When the gas-phase ion-pair formation e⁻ + Sn(tBu)(NMe2)2 → Sn(NMe2)2⁻ + tBu⁺ + e⁻ is calculated with PBE0-D3(BJ)//ωB97X-D3(BJ) (remark: not checked against measurements), the thermochemical threshold energy at 0 K is 6.78 eV.
When the gas-phase EI fragmentation pathway SiH₃(SH) + e⁻ → SiH₂(SH) + H⁺ + 2e⁻ is calculated with B2GP-PLYP-D3(BJ)//ωB97X-D3(BJ) (remark: not checked against measurements), the thermochemical threshold energy at 0 K is 17.30 eV.
We ran B2GP-PLYP-D3(BJ)//ωB97X-D3(BJ) on the gas-phase EI fragmentation pathway TaCl₅(NH₃) + e⁻ → [TaCl₅]⁺ + NH₃ + 2e⁻ (remark: not checked against measurements) and found that its thermochemical threshold energy at 0 K is 11.47 eV.
When the gas-phase dissociative electron attachment e⁻ + SiFClBrI → SiFClI + Br⁻ is calculated with r2SCAN-D4//ωB97X-D3(BJ) (remark: not checked against measurements), the thermochemical threshold energy at 0 K is 0.49 eV.
When the gas-phase dissociative ionization e⁻ + CoCp(C2H4) → CoCp + C2H4⁺ + 2 e⁻ is calculated with PBE0-D3(BJ)//ωB97X-D3(BJ) (remark: not checked against measurements), the thermochemical threshold energy at 0 K is 12.10 eV.
We ran PBE0-D3(BJ)//ωB97X-D3(BJ) on the gas-phase ion-pair formation e⁻ + AlHBr → AlH⁺ + Br⁻ + e⁻ (remark: not checked against measurements) and found that its thermochemical threshold energy at 0 K is 7.99 eV.
When the gas-phase ion-pair dissociation e⁻ + SnFI₂ → SnFI⁺ + I⁻ + e⁻ is calculated with CCSD(T)//ωB97X-D3(BJ) (remark: not checked against measurements), the thermochemical threshold energy at 0 K is 7.00 eV.
When the gas-phase ion-pair dissociation e⁻ + PO₂F → POF⁺ + O⁻ + e⁻ is calculated with CCSD(T)//ωB97X-D3(BJ) (remark: not checked against measurements), the thermochemical threshold energy at 0 K is 15.21 eV.
When the gas-phase EI fragmentation pathway SnF₄(OH₂) + e⁻ → [SnF₄]⁺ + H₂O + 2e⁻ is calculated with B2GP-PLYP-D3(BJ)//ωB97X-D3(BJ) (remark: not checked against measurements), the thermochemical threshold energy at 0 K is 14.93 eV.
We ran PBE0-D3(BJ)//ωB97X-D3(BJ) on the gas-phase EI fragmentation pathway SiH₂(OH₂) + e⁻ → [SiH₂]⁺ + H₂O + 2e⁻ (remark: not checked against measurements) and found that its thermochemical threshold energy at 0 K is 9.58 eV.
When the gas-phase ion-pair formation e⁻ + disilazane → SiH3NHSiH2⁺ + H⁻ + e⁻ is calculated with PBE0-D3(BJ)//ωB97X-D3(BJ) (remark: not checked against measurements), the thermochemical threshold energy at 0 K is 9.79 eV.
When the gas-phase dissociative electron attachment e⁻ + tmeda → (CH3)2NCH2CH2 + NMe2⁻ (parent molecule: tetramethylethylenediamine) is calculated with B2GP-PLYP-D3(BJ)//ωB97X-D3(BJ) (remark: not checked against measurements), the thermochemical threshold energy at 0 K is 2.73 eV.
When the gas-phase ion-pair formation e⁻ + AlMe2(tBu) → AlMe2⁻ + tBu⁺ + e⁻ is calculated with B2GP-PLYP-D3(BJ)//ωB97X-D3(BJ) (remark: not checked against measurements), the thermochemical threshold energy at 0 K is 8.81 eV.
When the gas-phase dissociative ionization e⁻ + InH2(PH3) → InH2⁺ + PH3 + 2 e⁻ is calculated with CCSD(T)//ωB97X-D3(BJ) (remark: not checked against measurements), the thermochemical threshold energy at 0 K is 7.00 eV.
When the gas-phase dissociative ionization e⁻ + Ru(CO)4(PMe3) → Ru(CO)4⁺ + PMe3 + 2 e⁻ is calculated with B2GP-PLYP-D3(BJ)//ωB97X-D3(BJ) (remark: not checked against measurements), the thermochemical threshold energy at 0 K is 9.99 eV.
When ion-pair dissociation of gaseous ZnCl into Zn⁺ and Cl⁻ by electron impact is calculated with r2SCAN-D4//ωB97X-D3(BJ) (remark: not checked against measurements), the thermochemical threshold energy at 0 K is 8.21 eV.
We ran CCSD(T)//ωB97X-D3(BJ) on the gas-phase dissociative ionization e⁻ + AlMe(iPr) → AlMe⁺ + iPr + 2 e⁻ (remark: not checked against measurements) and found that its thermochemical threshold energy at 0 K is 9.25 eV.
We ran ωB97M-V//ωB97X-D3(BJ) on the gas-phase dissociative electron attachment e⁻ + 4-CF3C6H4NH2 → C7H4F3⁻ (SMILES FC(F)(F)c1cc[c]cc1) + NH2 (parent molecule: 4-(trifluoromethyl)aniline) (remark: not checked against measurements) and found that its thermochemical threshold energy at 0 K is 2.96 eV.
When the gas-phase dissociative electron attachment e⁻ + ZnH(SMe) → ZnH + SMe⁻ is calculated with B2GP-PLYP-D3(BJ)//ωB97X-D3(BJ) (remark: not checked against measurements), the thermochemical threshold energy at 0 K is 1.60 eV.
When the gas-phase ion-pair dissociation e⁻ + CFClI₂ → CClI₂⁺ + F⁻ + e⁻ is calculated with ωB97M-V//ωB97X-D3(BJ) (remark: not checked against measurements), the thermochemical threshold energy at 0 K is 8.68 eV.
We ran r2SCAN-D4//ωB97X-D3(BJ) on the gas-phase dissociative electron attachment e⁻ + AsBr2 → AsBr⁻ + Br (remark: not checked against measurements) and found that its thermochemical threshold energy at 0 K is 1.40 eV.
When the EI fragmentation Co(CO)₂(NO)(PH₃) + e⁻ → [PH₃]⁺ + Co(CO)₂(NO) + 2e⁻ (gas phase) is calculated with ωB97M-V//ωB97X-D3(BJ) (remark: not checked against measurements; spin-contaminated), the thermochemical threshold energy at 0 K is 10.91 eV.
When the gas-phase dissociative electron attachment e⁻ + ZnMe(SMe) → Zn(SMe) + CH3⁻ is calculated with CCSD(T)//ωB97X-D3(BJ) (remark: not checked against measurements), the thermochemical threshold energy at 0 K is 3.14 eV.
When the gas-phase ion-pair dissociation e⁻ + IrH(CO)₄ → Ir(CO)₄⁺ + H⁻ + e⁻ is calculated with PBE0-D3(BJ)//ωB97X-D3(BJ) (remark: not checked against measurements), the thermochemical threshold energy at 0 K is 9.41 eV.